DFT results

crystal  symmetry  case  theory  remark  result
substrate-free ultrathin film of anatase-type TiO2 (parent space group I41/amd, (101) orientation, 4 cation layers)  -  +2% equibiaxial strain, adsorbate-free  r²SCAN+rVV10  not checked against measurements  mean bond distance from surface O to its 2 nearest-neighbor cations 1.84 Å; mean net Bader charge of surface O coordinated to 2 metal atoms -1.03 e; mean bond distance from surface O to its 3 nearest-neighbor cations 1.99 Å; mean net Bader charge of surface O coordinated to 3 metal atoms -1.22 e
SiH2Cl2 on AlN(0001) with the top Al atoms 75% NH2- and 25% NH3-covered  -  molecular adsorption, coverage 1.00 nm⁻²  r²SCAN+rVV10  the slab has an unscreened polarization field  closest-contact distance between adsorbate Cl and surface H atoms not bonded to each other 2.84 Å; largest Δd(Si-Cl) on adsorption 0.007 Å; largest Δd(Si-H) on adsorption -0.002 Å
(312) twin boundary of C11b-structured WSi2  -  -  DFT (r2SCAN)  -  minimum Si-Si distance 2.44 Å; minimum Si-W distance 2.43 Å; minimum W-W distance 3.11 Å
diamond (C)  -  vacancy-mediated Sn diffusion on the C sublattice, path: the lowest for long-range travel, charge -2  DFT (r2SCAN)  depends on the cell's size; this method missed its lab check  migration volume (positive if pressure raises the barrier) 6.0 Å^3; minimum ∂Em/∂ε_biax over orientations, (001) plane, tensile strain positive -501 meV/%; maximum ∂Em/∂ε_biax over orientations, (001) plane, tensile strain positive 92 meV/%; minimum strain derivative of the migration barrier over orientations, uniaxial stress along [110] (tensile strain positive) -247 meV/%; maximum strain derivative of the migration barrier over orientations, uniaxial stress along [110] (tensile strain positive) 333 meV/%
Ru  No. 194  step along the [-12-10] direction, of the type produced by an offcut toward (0001), on the (10-11)-oriented surface, (20-23) vicinal slab, no reconstruction, step height 1 layer, terrace width 10.8 Å, short first interlayer spacing on the terrace, second-lowest-energy step-edge termination (PBEsol), minimum coordination number 7 at Ru  DFT-PBEsol  such dipoles came out smaller than the few measured ones  step-edge dipole p_step per unit cell along the step (positive if the work function drops) 0.190 D
amorphous In-Ga-Zn oxide (In:Ga:Zn = 1:1:2)  -  Ga atom (with a share of the trapped electrons; neighbours O at 1.87, 1.88 and 1.89 Å; nearest metal Ga at 2.55 Å; 1.83 Å from the defect) at an O vacancy (charge 0; the missing O was bonded to 2 Ga and 1 Zn; nearest metals Ga at 1.5 Å, Ga at 1.8 Å, Ga at 3.2 Å, Zn at 3.3 Å and Zn at 3.4 Å)  r²SCAN ΔSCF  not checked against measurements; a learned potential made the glass; includes a lasting rearrangement of the glass  core-electron binding energy shift ΔCEBE of Ga 2p from the Ga mean in the defect-free film -0.60 eV
gas-phase dissociation Rh(Me-amd)⁻ → Rh + Me-amd⁻  -  Me-amd: N,N'-dimethylacetamidinato  ωB97M-V//ωB97X-D3(BJ)  not checked against measurements; a ground state's spin is unsure; an atom's spin-orbit lowering may be too small  dissociation energy D_0 1.59 eV
interstitial H in amorphous In2O3  -  Fermi level at the conduction band minimum, against ½H2  DD-PBE0  a learned potential made the glass; not checked against measurements; some of its traps are shallow in r2SCAN, and may ionise in a larger cell  std. dev. of formation energy over sites, q = -1 0.50 eV
B2 PdBe  No. 221  -  TASK  not checked against measurements; the lattice has imaginary phonons at 295 K in one or more functionals  Fermi surface area (both spin channels included) 40.0 Å⁻²; mean Fermi velocity vF 9.38 ×10⁵ m/s; g(EF), electronic density of states per atom at the Fermi level 0.444 states/(eV atom)
gaseous NbF4⁺  -  singlet, cation of: niobium tetrafluoride  ωB97X-D3(BJ)  -  distance between the central Nb atom and a coordinating F atom 1.786 Å; F-Nb-F bond angle (min.) 109 °; maximum F-Nb-F angle 110 °
MnP-type NiSi  Pnma  Al on Ni's site next to a vacancy of Ni, in the lowest form on its migration path  RPBE  a rival form or path lies close; not checked against measurements  lowest principal value of the force dipole tensor (positive when it dilates the crystal) -0.1 eV; intermediate principal elastic dipole component (sign convention: positive = expansive) 1.9 eV; elastic dipole tensor, max. principal value (> 0 for expansion) 4.2 eV
OH-terminated disordered RuO2 layer on Ru(0001) at 3.8 OH/nm², modelling native ruthenium oxide  -  inhibitor layer of bis(dimethylamino)dimethylsilane (bound by SiMe2(NMe2)2 + H* → SiC4H12N* + C2H7N), 1.57 nm² of surface per supercell  r²SCAN+rVV10  this method missed its lab check on layers' densities and losses; its electronic state is in doubt; one patch of a glass that a learned potential made  reaction energy per added molecule from 0.6 to 1.3 per nm² -1.25 eV; reaction energy per added molecule from 1.3 to 1.9 per nm² -0.94 eV; reaction energy per added molecule from 1.9 to 2.5 per nm² -0.26 eV
surface reaction IrCl(CO)3(ads) + Zn(C2H5)(ads) → Zn(C2H5)Cl(ads) + Ir(CO)3(ads) on Ir(111)  -  -  harmonic transition-state theory on RPBE//rev-vdW-DF2  no saddle, and the path may rise further  log10(kf/s⁻¹) at 200 °C, per site at unit coverages 13.0; log10(kf/s⁻¹) at 300 °C, per site at unit coverages 13.1; log10(kf/s⁻¹) at 400 °C, per site at unit coverages 13.1
bare Ru(0001) versus methylated amorphous SiO2 (SiOCH model) with 2.8 Si-CH3 per nm² and 1.4 OH per nm²  -  initial uptake of tricarbonyl(trimethylenemethane)ruthenium after the inhibitor N,N-dimethylaniline (100 Pa; a full layer wherever it stays), p_precursor = 10 Pa  transition-state theory on rev-vdW-DF2//r²SCAN+rVV10 (no better than guessing on published processes)  this method missed its lab check on sticking probabilities; first steps on ideal surfaces, not a film's selectivity; one patch of a glass that a learned potential made; the limits are for a further step that takes 1 s or no time; the slab may have a lower form; this approach missed its lab check on selectivity; uptake on Ru(0001) is rough; uptake on SiOCH may be too low  log10 uptake-rate ratio, Ru(0001) over SiOCH, at 250 °C (lower bound) -4.8; log10 uptake-rate ratio, Ru(0001) over SiOCH, at 350 °C (lower bound) -4.1; upper limit of the common logarithm of the uptake rate on Ru(0001) divided by that on SiOCH, 250 °C -2.4; upper limit of the common logarithm of the uptake rate on Ru(0001) divided by that on SiOCH, 350 °C 0.1
dipolar dissociation (DD) channel e⁻ + CuHF → F⁻ + [CuH]⁺ + e⁻ (gas phase)  -  -  ωB97M-V//ωB97X-D3(BJ)  not checked against measurements  minimum energy thermochemically required for the reaction at 0 K 9.39 eV
a-SiN:H ([H] = 20 at.%, cell composition Si44N62H26)  -  reaction Si-N + H2 → Si-H + H-N of one molecule with one Si-N bond, one scissile bond of 1.78 Å chosen for a low-energy product, 4 N around the attacked Si, 3 Si around the leaving N at 124° and 124° to the scissile bond  r²SCAN+rVV10  the glass is a bond-switching model  ΔZPE of the pre-reaction complex (vs. free molecule + bare glass) 0.12 eV; ZPE correction to ΔE_rxn (relative to the separated gas molecule and glass) 0.29 eV
Sb–Cs pair (neutral atoms, isolated)  -  different orbitals for different spins, lowest state found  scalar-relativistic Hartree-Fock  unlike r2SCAN's  difference between the numbers of majority- and minority-spin electrons at 0.35 Å 2; difference between the numbers of majority- and minority-spin electrons at 0.6 Å 2
electron-impact cracking of SnH2(OH)2 gas to SnH2(OH)⁺ + OH + 2e⁻  -  -  B2GP-PLYP-D3(BJ)//ωB97X-D3(BJ)  not checked against measurements  minimum energy thermochemically required for the reaction at 0 K 11.38 eV
wet-etch step in which HF in water breaks the Ga-P bond of the GaP cluster model Ga(OH)2(H2O)-PH2  -  1 further explicit water, etchant at 1 mol/L, a path on which the metal first binds the new group  PBE0-D3(BJ)/SMD//B3LYP-D4  this method missed its lab check; in ωB97M-V/SMD it lies below a neighboring minimum, so is no barrier from that side; includes the metal's uptake of water; the metal may hold too few waters  Gibbs free energy of TS3 (Ga-P bond cleavage) relative to the separated reactants at 25 °C -5.0 kJ/mol
m-HfO2  -  Ni substituting for Hf, charge +1, spin 1/2, about C1 symmetry, nucleus: Ni with 6 O at 1.84 to 2.06 Å, part of the defect, 1.95 Å from the atom with the most spin  hybrid DFT (HSE06)  transition-metal guests' couplings missed their lab check; a lower, rearranged state exists; the ground state is unsure; the orbital term is left out, and may be large  ⁶¹Ni anisotropic hyperfine interaction constant b (A∥ = a + 2b) -1.16 MHz
Si3Ge (P-4m2) with Al on 1.56% of the Ge sites (1.9×10²⁰ cm⁻³)  -  ordered alloy, periodic array of neutral dopants, at the undoped r2SCAN lattice, no spin-orbit coupling  DFT (r2SCAN)  not checked against measurements  energy of the VBM above the Fermi level for the undoped host at the same hole concentration, assuming rigid bands 0.124 eV; N(EF) of the undoped host with rigid bands at the same hole concentration 2.6e+21 per eV per cm³
La2Si2O7 in non-crystalline form  -  reaction Si-O + H2O → Si-OH + H-O of one molecule with one Si-O bond, at one 1.6 Å bond picked as typical, with the attacked Si bonded to 4 O, and the leaving O to 1 Si and 2 La at angles of 124° and 134° to the bond, in the product  r²SCAN+rVV10  a learned potential made the glass; other bonds change too  QTAIM charge of the attacked Si center 3.21 e; net Bader charge on the departing O -1.32 e; Bader charge of the oxygen from the molecule -1.53 e; net atomic charge of the transferred H from Bader analysis 0.62 e
the aqueous cleavage of the Si-N bond of Si(NH2)2(OH)-NHSiH3 (a cluster model of silicon nitride) by water (helped by acetic acid)  -  3 further explicit waters, etchant at 1 mol/L, associative path  LC-ωPBE-D3(BJ)/SMD//B3LYP-D4  this method missed its lab check  Gibbs free energy of the reactant complex relative to the separated reactants at 25 °C 1.1 kJ/mol; G_rel of the 1st TS (forming Si–O bond, 25 °C, zero at separated reactants) 16.9 kJ/mol; Gibbs free energy of the first intermediate (adduct) relative to the separated reactants at 25 °C 4.0 kJ/mol; Gibbs free energy of the second intermediate (adduct) relative to the separated reactants at 25 °C -5.7 kJ/mol; relative free energy of TS3 (2 H transfers, 25 °C, isolated reactants = 0) -2.7 kJ/mol; relative Gibbs energy of intermediate 3 (adduct, 25 °C, separated reactants = 0) -45.4 kJ/mol
hydroxylated β-Ga2O3(010) with a terminal-OH coverage of 5.8 per nm² and a bridging-OH coverage of 5.8 per nm²  -  reaction O-GaMe2* → O-Ga(CH2)* + CH4 (hydrogen transfer between ligands; following O-H* + GaMe3 → O-GaMe2* + CH4; the grafted Ga is bonded to one O and one OH of the surface), slab model with a 1.37 nm² lateral cell  transition-state theory on r²SCAN+rVV10  not checked against measurements; a lower path may exist; other bonds change too  log k (base 10, s⁻¹), 100 °C -22.1; log k (base 10, s⁻¹), 200 °C -14.6; log k (base 10, s⁻¹), 300 °C -9.8; log k (base 10, s⁻¹), 400 °C -6.3
a shorted capacitor of wurtzite GaN (0001) between CoAl(110) electrodes  -  8 cation planes thick, CsCl-type CoAl strained to fit the film, abrupt single-domain model  spin-polarized r²SCAN+rVV10 on geometries relaxed without spin  the same calculation in HSE06 missed its lab check; sensitive to spin; in GaN, electron barriers came out too high and hole barriers too low  electron injection barrier at the electrode from which the polarization points away 0.44 eV; electron SBH at the interface on the head side of the polarization vector 1.46 eV; p-type Schottky barrier with polarisation pointing away from the interface 1.86 eV; Schottky barrier for holes ΦBp (P toward the contact) 0.84 eV
Cl–Mn pair (neutral atoms, isolated)  -  lowest-lying state found, taken as positive with the positive pole at Mn  scalar-relativistic r²SCAN  -  dipole moment μ at an interatomic distance of 1.1 Å 0.98 D; dipole moment μ at an interatomic distance of 1.2 Å 1.47 D; dipole moment μ at an interatomic distance of 1.3 Å 1.67 D; dipole moment μ at an interatomic distance of 1.4 Å 1.80 D; dipole moment μ at an interatomic distance of 1.5 Å 1.92 D; dipole moment μ at an interatomic distance of 1.6 Å 2.06 D
ion-pair production in the gas phase (e + MnI(CO)5 → CO⁺ + MnI(CO)4⁻ + e)  -  -  B2GP-PLYP-D3(BJ)//ωB97X-D3(BJ)  not checked against measurements; spin-contaminated  minimum energy thermochemically required for the reaction at 0 K 13.34 eV
GaMe adsorbed on bare Cu(111)  -  molecular adsorption, coverage 1.14 nm⁻²  rev-vdW-DF2  the same calculation in r2SCAN+rVV10 missed its lab check  adsorption energy E_ads (negative = exothermic) -2.31 eV
perovskite CaTiO3 with 3 Hf for Ti in 8 formula units  -  one quasi-random cell, stress-free, space group P1, pseudocubic axes a ≤ b ≤ c, single domain at 0 K and fixed strain  r²SCAN+rVV10 with PBEsol's Born charges and ε∞  this method missed its lab check; the cell is polar, so this may be a frozen ferroelectric's response; r2SCAN+rVV10 overestimates undoped CaTiO3's permittivity  smallest principal component of the static permittivity tensor 43.4; middle eigenvalue of the static dielectric tensor 73.1; maximum static dielectric eigenvalue ε_max 96.4
Al(N(CH3)2)Cl on the Al/Sc-terminated Al3Sc(111) surface  -  -  optB88-vdW//rev-vdW-DF2  the same calculation in rev-vdW-DF2 missed its lab check  formation energy with Al(s), CH4(g), NH3(g), HCl(g) and H2(g) as reference species -1.14 eV
H/Si(100)-(2×1) (1 H per dimer atom) + HCl (3.4 nm⁻²)  -  recoil ejection of SiCl3 from the surface, outward momentum normal to the surface imparted to the entire SiCl3 moiety, attached via 1 Si–Si bond with its Si lying 1.19 Å beneath the topmost atom, 1.18 nm² simulation cell, 0 K  DFT (r2SCAN)  this method missed its lab check on differences between elements' cohesive energies  unrelaxed binding energy of SiCl3 (cost of removal as a neutral unit, all atoms fixed) 2.91 eV
β-Si3N4(0001) with 6.0 NH2 and 6.0 NH per nm²  -  band of the rock of CH3 bonded to N (the 3rd highest in wavenumber of 4 such; one mode per cell) at the reacting site after the step N-H* + SiMe3(NMe2) → N-SiMe2(NMe2)* + CH4, 1.5 nm² cell  DFT-PBEsol  such values missed their lab check in r2SCAN+rVV10; the product may have lower forms  harmonic wavenumber 1075 1/cm